First-principles data

Calculations on CaO3V (P-1, #2) with r2SCAN+U shifted to the HSE06 gap yield a direct absorption edge (α = 1 μm⁻¹) of 3.03 eV, a calculated onset–gap separation (E_onset − E_gap) of 0.14 eV, a direct absorption edge (α = 10 μm⁻¹) of 3.25 eV, a direct contribution to the absorption coefficient at 589 nm of 0.00 per μm and a theoretical maximum power conversion efficiency of a 0.5 μm thick solar cell from direct absorption of 4.2 %.

With r2SCAN+U+rVV10 shifted to the HSE06 gap, we obtain for (H3O)FeMo2O8·2H2O (P1, #1) a direct absorption edge (α = 1 μm⁻¹) of 4.29 eV, a calculated onset–gap separation (E_onset − E_gap) of 0.37 eV, a direct absorption edge (α = 10 μm⁻¹) of 4.52 eV, a direct contribution to the absorption coefficient at 589 nm of 0.00 per μm and a theoretical maximum power conversion efficiency of a 0.5 μm thick solar cell from direct absorption of 0.0 %.

With r2SCAN+rVV10 shifted to the HSE06 gap, we obtain for C6H6N2O4S (P21, #4) a direct absorption edge (α = 1 μm⁻¹) of 4.17 eV, a calculated onset–gap separation (E_onset − E_gap) of 0.00 eV, a direct absorption edge (α = 10 μm⁻¹) of 4.31 eV, a direct contribution to the absorption coefficient at 589 nm of 0.00 per μm and a theoretical maximum power conversion efficiency of a 0.5 μm thick solar cell from direct absorption of 0.0 %.

With r2SCAN+U+rVV10 shifted to the HSE06 gap, we obtain for NaMnPuCl6 (P-31c) a direct absorption edge (α = 1 μm⁻¹) of 5.18 eV, a calculated onset–gap separation (E_onset − E_gap) of 1.58 eV, a direct absorption edge (α = 10 μm⁻¹) of 6.11 eV, a direct contribution to the absorption coefficient at 589 nm of 0.00 per μm and a theoretical maximum power conversion efficiency of a 0.5 μm thick solar cell from direct absorption of 0.1 %.